compound & space group & system & theory & remark & result \\
\hline
Nb6SiTe & Pm-3 & - & r2SCAN & - & crystallographic density D$_x$ 8.49 g/cm^3; energy relative to competing phases 47 meV/atom; E$_{coh}$ per atom 6.03 eV per atom; total DOS at the Fermi energy 0.38 per eV per atom \\
Ca4GeS5 & I4 & - & r2SCAN & - & net magnetic moment μ 0.00 μB/atom \\
trigonal Sn$_2$(BF$_4$)Cl$_3$ & P31m, No. 157 & - & r2SCAN+rVV10 & - & mean atomic volume 18.6 Å³/atom \\
tetragonal SrNi$_2$As$_2$ & I4/mmm, No. 139 & - & r2SCAN, for the best-conducting or the mean polarisation & above a zero of ε1 at 1.76 eV that is too damped to count & lowest plasmon energy (best-conducting or mean polarization) 15.60 eV \\
Nb2WHTe6 & Cm & - & r2SCAN & - & highest magnetic moment on any atom 0.26 Bohr magnetons; μ$_{0M}$ 0.00 T; lowest energy among non-FM spin configurations, referenced to FM -1 meV per magnetic atom \\
defect chalcopyrite zinc gallium selenide & - & - & r2SCAN & - & binding energy of the lowest excitonic state corrected for screening by lattice polarisation 0.0201 eV; radius a$_X$ of the lowest-lying exciton (lattice polarisation included) 35.7 Å; fraction of the lowest exciton's binding energy lost to lattice screening 43 %; phonon energy ħω below which 90% of the lattice screening arises 34 meV \\
tetragonal LuOI (lutetium oxyiodide) & P4/ncc, No. 130 & - & r2SCAN+rVV10 & - & enthalpy of formation -2.94 eV per atom \\
trigonal In$_4$GeSiS$_4$ & P$\bar{3}$m1, No. 164 & - & a calculation of effective masses (r2SCAN on HSE06's structure, without spin-orbit coupling) & - & average effective mass of holes 0.54 m_e; electron DOS mass 0.28 m_e; effective electron mass m$_n$* in the direction of lowest mass 0.23 m_e; electron effective mass in the heaviest direction 1.09 m_e; splitting between the lowest and next conduction bands at the conduction band minimum 0.22 eV; hole density-of-states effective mass 0.82 m_e \\
tetragonal MgGa$_2$S$_4$ (magnesium thiogallate) & I$\bar{4}$, No. 82 & - & r2SCAN & - & crystallographic density D$_x$ 3.12 g/cm^3; energy relative to competing phases 6 meV/atom; E$_{coh}$ per atom 3.82 eV per atom \\
rhombohedral LiSbS$_2$ & R$\bar{3}$m, No. 166 & - & PBE & - & crystallographic density D$_x$ 3.87 g/cm^3; energy relative to competing phases 22 meV/atom; E$_{coh}$ per atom 3.26 eV per atom \\
monoclinic VO$_2$F (vanadium dioxyfluoride) & Cc, No. 9 & - & r2SCAN+rVV10 & - & modulus of volume elasticity 40 GPa; modulus of rigidity 50 GPa; elastic modulus 106 GPa \\
orthorhombic GaSbO$_4$ (gallium antimonate) & Cmmm, No. 65 & start: r²SCAN & G0W0@r2SCAN & - & G0W0-corrected r2SCAN minimum direct band gap 3.64 eV; difference between the direct and fundamental band gaps (G0W0 from r2SCAN) 0.00 eV \\
orthorhombic ZrNi$_2$Pt & Cmcm, No. 63 & - & r2SCAN & - & crystallographic density D$_x$ 11.93 g/cm^3; energy relative to competing phases -28 meV/atom; E$_{coh}$ per atom 5.88 eV per atom; total DOS at the Fermi energy 0.27 per eV per atom \\
BiAlO3 & P4mm & - & r2SCAN, at 0 K, by one route & - & spontaneous polarization 138.3 μC/cm² \\
rhombohedral CsGeH$_3$ & R3m, No. 160 & - & r2SCAN & - & crystallographic density D$_x$ 3.45 g/cm^3; energy relative to competing phases 15 meV/atom; E$_{coh}$ per atom 2.51 eV per atom \\
Na4PtH4 & I4/m & - & r2SCAN+rVV10 & - & mean atomic volume 14.2 Å³/atom \\